Compound  Space group  Case  Functional  Result
CsK2Br3  #164  point defect S_Br (next to 6 K), substitution level 1/12  r2SCAN  substitution energy 3.06 eV
Ba2P  #64  -  SOGGA  near-Fermi-level density of states (DOS, window half-width ≈ 0.4 eV) 0.706 states/eV per atom